Calculated properties

## Ti4Pd intermetallic [I4/mmm, tetragonal], W_Ti (next to 1 Pd and 13 Ti), 1 out of 20
HSE results
near-Fermi-level density of states (DOS, window half-width ≈ 0.4 eV): 0.649 states/eV per atom

## zirconium iron platinum arsenide Zr2FePtAs2 [I-42d, tetragonal]
GGA-PBEsol results
theoretical electronic band gap: 0.8 eV

## iron nickel boride FeNiB [Pmma, orthorhombic], neutral V_B (next to 3 Fe and 6 Ni), 36-site supercell
r²SCAN results
near-Fermi-level density of states (DOS, window half-width ≈ 0.4 eV): 0.659 states/eV per atom
electron spin polarization in an energy window around EF: -56.93 %
M_tot per cell: 35.77 Bohr magnetons
maximum site-projected spin moment: 2.822 Bohr magnetons

## SrMg2PtIn intermetallic [I4mm, tetragonal], (100) slab, t_film = 13.1 Å
WC results
near-Fermi-level density of states (DOS, window half-width ≈ 0.2 eV): 0.556 states/eV per atom

## IrSb [P63/mmc], Ru substituting for Ir, 1 in 24
optB86b-vdW results
near-Fermi-level density of states (DOS, window half-width ≈ 0.4 eV): 0.500 states/eV per atom

## Pt3TeS5 [Cm, monoclinic], 2D slab, 1L nanosheet
HSE06+D3(BJ) results
remark: doubtful: it includes the strain energy of another functional's geometry
E_f: -0.3 eV atom⁻¹

## Y3Sn7 intermetallic [Cmmm, orthorhombic], neutral V_Sn (site 3 of 4), 30-atom cell, Y-rich growth conditions
PET-OMAD-S (machine-learned potential) results
E_form: 0.2 eV

## cesium palladium sulfide Cs2Pd3S4 [Fmmm, orthorhombic], (110) slab, t_film = 10.8 Å
HSE results
remark: doubtful: the run may have ended in a false, metastable or unconverged electronic or spin state
WF: 4.1 eV